HSE06 hybrid DFT predicts that an As vacancy near the interface of pseudomorphic In$_{0.5}$Ga$_{0.5}$As on InP(001) (depth in In$_{0.5}$Ga$_{0.5}$As = 9.6 Å relative to interface 2, first-shell neighbours 2×Ga, 2×In) (remark: one site in one model; one charge is only metastable; the defect moves or rebonds away from this site; not converged with the cell's size; this method missed its lab check) has a defect transition level above the valence band of In$_{0.5}$Ga$_{0.5}$As for charge -2 → -3, without lattice relaxation after the transition of 1.19 eV, an ionic relaxation energy in charge state -3 after a vertical transition from charge state -2 of 0.23 eV, a defect transition level above the valence band of In$_{0.5}$Ga$_{0.5}$As for charge -3 → -2, without lattice relaxation after the transition of 0.74 eV, an ionic relaxation energy in charge state -2 after a vertical transition from charge state -3 of 0.21 eV and a mass-weighted distortion ΔQ (-2/-3) of 5.5 amu^½ Å.